1. non-crystalline SiO2 with 4.1 surface OH groups per square nanometer, reaction Ru(tmm)(CO)3 → Ru(tmm)(CO)2* + CO (Ru(tmm)(CO)3 = tricarbonyl(trimethylenemethane)ruthenium) at a full inhibitor layer of trimethoxy(phenyl)silane (bound by SiPh(OMe)3 + H* → SiC8H11O2* + CH4O; 2.1 per nm²), less one molecule per cell,, simulation cell cross-section 1.45 nm²: ωB97M-V//r2SCAN+rVV10 (remark: not checked against measurements; one patch of a glass that a learned potential made; the reference layer relaxed to a lower form; the slab has a lower form) reaction energy (from the separated reactants to the adsorbed products) 0.37 eV, reaction energy (from the separated reactants to the separated products) 0.50 eV